crystal & theory & remark & log10(k_f/s⁻¹) at 200 °C & log10(k_f/s⁻¹) at 300 °C & log10(k_f/s⁻¹) at 400 °C & log10 of the reverse rate constant in s⁻¹ at 300 °C, per site at unit coverages \\
\hline
the reaction Zr(CH3CH(CH2)CH3)CpCl2* → ZrCpCl2* + CH3CH(CH2)CH3* on Al-terminated D023-ZrAl3(110) & harmonic transition-state theory on RPBE//rev-vdW-DF2 & the barrier may be too low, as DFT didn't follow the whole path & 13.0 & 13.1 & 13.1 & 1.0 \\